Calculated properties

r2SCAN+rVV10 predicts that PdTeS (space group Pca2$_1$, #29) has a theoretical minimum vertical gap between the valence and conduction bands of 0.66 eV.
hybrid DFT (HSE06) gives lead selenide (PbSe) (space group P6$_3$/mmc, #194) a theoretical minimum vertical gap between the valence and conduction bands of 1.62 eV. In the lab, PbSe (rocksalt, Fm-3m) shows a smallest direct gap of 0.29 eV (300 K).
r2SCAN+rVV10 gives ZnAl4TcS8 (space group Cm, No. 8) a theoretical minimum vertical gap between the valence and conduction bands of 0.61 eV.
hybrid DFT (HSE06) gives Y3SbTe2Cl2 (space group Cmmm) a theoretical minimum vertical gap between the valence and conduction bands of 1.36 eV.
hybrid DFT (HSE06) gives GeO2 (space group P-6m2) a theoretical minimum vertical gap between the valence and conduction bands of 2.48 eV, a ρ of 5.31 g/cm³ and a formation energy with respect to competing phases of 482 meV per atom. In the lab, GeO2 (rutile, P42/mnm) shows a band gap of 4.68 eV. In the lab, GeO2 (tetragonal, P42/mnm) shows a density of 6.24 g/cm³.
r2SCAN+D4 predicts that TaXeF$_7$ (space group P2$_1$, #4) has a theoretical minimum vertical gap between the valence and conduction bands of 3.99 eV.
r2SCAN+rVV10 predicts that CoMoTeO$_6$ (space group P2$_1$2$_1$2, #18) has a theoretical minimum vertical gap between the valence and conduction bands of 1.56 eV.
hybrid DFT (HSE06) gives Ca$_3$PtI$_4$ (space group P$\bar{3}$m1, #164) a theoretical minimum vertical gap between the valence and conduction bands of 2.32 eV.
hybrid DFT (HSE06) gives defect chalcopyrite HgAl$_2$S$_4$ a theoretical minimum vertical gap between the valence and conduction bands of 3.28 eV.
DFT (r2SCAN) predicts that sodium sulfide (Na$_2$S) (space group Amm2, #38) has a theoretical minimum vertical gap between the valence and conduction bands of 2.76 eV.
DFT (r2SCAN) predicts that Hg2SnSe4 (space group Pmn21) has a theoretical minimum vertical gap between the valence and conduction bands of 0.73 eV.
DFT (r2SCAN) predicts that rhombohedral titanium trifluoride has a theoretical minimum vertical gap between the valence and conduction bands of 0.34 eV.
DFT (r2SCAN) predicts that marcasite-type nickel diselenide has a theoretical minimum vertical gap between the valence and conduction bands of 0.48 eV.
hybrid DFT (HSE06) gives NaBaAlF$_6$ (space group F$\bar{4}$3m, #216) a theoretical minimum vertical gap between the valence and conduction bands of 9.64 eV.
hybrid DFT (HSE06) gives SrCuScTe$_3$ (space group Cmcm, #63) a theoretical minimum vertical gap between the valence and conduction bands of 1.24 eV.
hybrid DFT (HSE06) predicts that beryllium metaphosphate (BeP$_2$O$_6$) (space group P6$_2$22, #180) has a theoretical minimum vertical gap between the valence and conduction bands of 8.07 eV.
r2SCAN+U predicts that KNiFeF$_6$ (space group P312, #149) has a theoretical minimum vertical gap between the valence and conduction bands of 3.59 eV.
hybrid DFT (HSE06) gives HfP$_2$S$_2$ (space group P$\bar{3}$m1, #164) a theoretical minimum vertical gap between the valence and conduction bands of 1.55 eV.
r2SCAN+rVV10 predicts that KTiCl$_3$ (space group Pnma, #62) has a theoretical minimum vertical gap between the valence and conduction bands of 0.86 eV.
hybrid DFT (HSE06) gives ordered YBr$_{0.5}$Cl$_{2.5}$ (space group Amm2, #38) a theoretical minimum vertical gap between the valence and conduction bands of 4.39 eV.
HSEsol gives LuCuMgS$_3$ (space group Cmcm, #63) a theoretical minimum vertical gap between the valence and conduction bands of 2.34 eV, a ρ of 5.77 g/cm³ and a formation energy with respect to competing phases of 80 meV per atom.
hybrid DFT (HSE06) gives Ba$_2$OSe (space group P4/nmm, #129) a theoretical minimum vertical gap between the valence and conduction bands of 3.03 eV.
hybrid DFT (HSE06) gives lead carbonate (PbCO$_3$) (space group R$\bar{3}$c, #167) a theoretical minimum vertical gap between the valence and conduction bands of 5.03 eV. In experiments on PbCO3 (Pnma), the band gap is 4.4 eV.
r2SCAN+U gives Cs$_2$FeF$_5$ (space group P4/mmm, #123) a theoretical minimum vertical gap between the valence and conduction bands of 3.57 eV.